Calculated properties

According to r²SCAN+rVV10, the clean Ru(10-10) surface after uptake of 8.7 H atoms/nm² (periodic surface cell, 0.92 nm² in area) (remark: its electronic state is in doubt; r2SCAN+rVV10's magnetism here may be an artefact; this method missed its lab check on level shifts) has a vacuum level relative to the Fermi level of 5.65 eV and a change in surface work function compared with the surface before modification of 0.79 eV.
According to ωB97M-V//ωB97X-D3(BJ), gaseous YCl(NEt2) (name: chloro(diethylamido)yttrium) (remark: not checked against measurements) has an AEA (anion rearranges) of 1.01 eV.
At the DFT (r2SCAN) level, an O atom (bonded to 4 Zn; 3.33 Å from the defect) at interstitial H (charge +1; as a hydroxyl; nearest metals Zn at 2.4 Å, Zn at 2.5 Å, Zn at 2.6 Å, Zn at 3.2 Å and Zn at 3.2 Å) in amorphous Ga-Zn oxide (Ga:Zn = 1:2) (remark: such values missed their lab check; a learned potential made the glass; the sign means little, as η is near 1) shows a ¹⁷O QCC (C_Q) of -2.63 MHz and an asymmetry η_Q of the quadrupole coupling tensor of 0.97.
At the DD-r²SCAN level, the Zr_Ga–V_Ga complex in β-Ga2O3 (C2/m) (4-fold O-coordinated Ga site (mean distance 1.84 Å) and 4-fold O-coordinated Ga site (mean distance 1.84 Å), total magnetic moment 1 μB for q = -1 and 0 μB for q = -2, metastable configuration for q = -1) (remark: it has rearranged away from the named sites; one charge is never the lowest (negative U); the host also self-traps holes; from an extrapolated curve; such barriers missed their lab check, and real ones can be far lower) shows a classical barrier to hole trapping by the defect in charge state -2, from configuration-coordinate curves of 0.20 eV.
According to PBEsol on HSE06 geometries, O on N's site next to a vacancy of B in h-BN (P63/mmc) (at the measured lattice, charge 0, spin 1, about C2v symmetry, nucleus: B with 3 N at 1.44 to 1.45 Å, 3.7 Å from the atom with the most spin, mean of 2 alike, the lower in isotropic coupling's size of 2 such) has an isotropic component of the boron-11 hyperfine interaction of 4.79 MHz, an A_dip(¹¹B) (A∥ = A_iso + 2A_dip) of 0.84 MHz, a C_Q(¹¹B) of 3.42 MHz and a local spin population from Voronoi analysis of 0.009 electrons.
According to DFT (r2SCAN), Re on Si's site in Si2CN4 (Aea2) has a Q_Bader(Re), q = +2 of 2.31 e, a Q_Bader(Re), q = +1 of 2.13 e, a Q_Bader(Re), q = 0 of 1.82 e, a Q_Bader(Re), q = -2 of 1.23 e and a Q_Bader(Re), q = -3 of 0.93 e.
According to HSE06 ΔSCF on r²SCAN+rVV10 geometries, a C atom (in C4H12GaN2; bonded to 3 H and N; C-N 1.47 Å; one of 2 alike) of the adsorbed product of the step O-H* + Ga(NMe2)3 → O-Ga(NMe2)2* + HNMe2 on hydroxylated wz-ZnO(0001) (5.6 μ-OH nm⁻²) (surface concentration Γ = 0.92 nm⁻²) (remark: its lab check passed, but had no case like this; the slab has an unscreened polarization field; the slab's own field lowers the top's lines by roughly 0.2 eV against the substrate's; the product may have lower forms) has a C 1s core-level binding energy (CLBE, from the surface's pre-adsorption vacuum level, aligned to one measured peak) of 288.81 eV.
At the DFT (r2SCAN) level, H at the coincidence interface of Cu(111) with Al-terminated α-Al2O3(0001) (most stable site, one solute atom per 0.72 nm², matched at 13:4 surface cells, rotated by 13.9°, Al2O3 strained by -4.2% and -4.2%) (remark: an idealized interface, with no sites tried inside the Al2O3) shows a minimum H-O distance from the solute of 0.97 Å, a Bader charge of the H solute of 0.61 e and a Voronoi volume V_V of solute H of 9.5 Å^3.
According to HSE06 on r²SCAN geometries, an O atom (bonded to 4 Zn at 1.93 to 2.15 Å) (the higher in coupling of 2 such) in amorphous Ga-Zn-O with Ga:Zn = 1:5 (pristine, quenched model 5) (remark: such values missed their lab check; a learned potential made the glass) has a ¹⁷O QCC (C_Q) of -3.00 MHz.
At the DD-RSH-CAM level, a Zr_Al center in ordered In0.25Al0.75P (P-43m) (alloy with an ordered atomic arrangement) shows a Zr–P nearest-neighbour bond length for charge +1 of 2.50 Å, a Δr(Zr) from the lattice site, q = +1 of 0.02 Å, a Zr–P nearest-neighbour bond length for charge 0 of 2.53 Å and a Δr(Zr) from the lattice site, q = 0 of 0.01 Å.
According to r²SCAN+rVV10, a freestanding (001)-oriented Hf0.5Zr0.5O2 thin film 6 cation layers thick, cut from the ferroelectric orthorhombic Pca2_1 phase (polar along c, alternating Hf/Zr cation planes, 26 Å² surface cell with 1 HF added per face, faces named after the polarization direction as cut) (remark: not checked against measurements; the film left that phase as it relaxed, and what it became depends on the search) has a ⟨M–F⟩ bond length of 2-coordinated F at the positive polar (P⁺) termination of 2.13 Å, a mean net Bader charge of F coordinated to 2 metal atoms at the positive polar face of -0.76 e, a ⟨M–O⟩ bond length of 3-coordinated O at the positive polar (P⁺) termination of 2.09 Å and a mean net Bader charge of O coordinated to 3 metal atoms at the positive polar face of -1.31 e.
At the r²SCAN on HSE06 geometries level, a Ni_Al center in AlN (charge -2, spin 1/2, about Cs symmetry, nucleus: Al with 4 N at 1.82 to 1.93 Å, 3.05 Å from the atom with the most spin) (remark: the isotropic part lacks core polarization) shows an a_iso(²⁷Al) of -3.84 MHz and an axial part b of the aluminum-27 hyperfine interaction (A∥ = A_iso + 2b) of 0.79 MHz.
According to collision-limit rate theory on PW6B95-D3(BJ)//ωB97X-D3(BJ), the gas-phase oxidative addition Pt(CH3)2(CO) + GeH4 → PtH(GeH3)(CH3)2(CO) (remark: the same calculation in ωB97M-V missed its lab check on rates; no saddle was found, and the real rate may be far lower; a species has a lower, rearranged form; may be far slower at low pressure; the bond is only partly broken in the product) has a log10 of the upper-bound bimolecular rate constant in cm³/(molecule·s) at 100 °C (high-pressure limit) of -9.5, a log10 of the upper-bound bimolecular rate constant in cm³/(molecule·s) at 200 °C (high-pressure limit) of -9.5, a log10 of the upper-bound bimolecular rate constant in cm³/(molecule·s) at 300 °C (high-pressure limit) of -9.5 and a log10 of the upper-bound bimolecular rate constant in cm³/(molecule·s) at 400 °C (high-pressure limit) of -9.4.
According to HSE06 on r²SCAN geometries, a Ga atom (bonded to 4 O at 1.88 to 1.90 Å) in amorphous In-Ga-O with In:Ga = 1:5 (pristine, quenched model 5) (remark: such values missed their lab check; a learned potential made the glass) has a C_Q(⁷¹Ga) of -17.5 MHz.
At the DFT (r2SCAN) level, the P_Si–O_i complex in alpha-quartz SiO2 (spin state with total moment 1 μB for defect charge 0 and 0 μB for defect charge -1, metastable form of the defect at charge 0) (remark: this method missed its lab check) shows an ε(0/-) − E_v of 2.13 eV and an E_c − ε(0/-) of 4.48 eV.
At the binary-encounter-Bethe (BEB) theory on G0W0 levels//ωB97X-D3(BJ) level, gaseous Zr(NH2)2 (name: diamidozirconium) (remark: not checked against measurements; a ground state's spin is unsure; spin-contaminated) shows a total electron ionization cross section at 50 eV of 12.5 Å², a total electron ionization cross section at 70 eV of 12.6 Å², a total electron ionization cross section at 100 eV of 11.9 Å², a total electron ionization cross section at 200 eV of 9.16 Å², a total electron ionization cross section at 500 eV of 5.28 Å² and a total electron ionization cross section at 1000 eV of 3.18 Å².